{"compound": "α-quartz SiO2", "space_group": "P3221", "system": "C on Si's site next to Mg on Si's site, charge -1, spin 1/2, about C1 symmetry, nucleus: Mg with 4 O at 1.87 to 2.00 Å, part of the defect, 3.67 Å from the atom with the most spin", "method": "hybrid DFT (HSE06)", "C_Q(²⁵Mg) [MHz]": 12.6, "electric field gradient asymmetry parameter": 0.16, "net spin within the atom's Voronoi cell [electrons]": 0.000}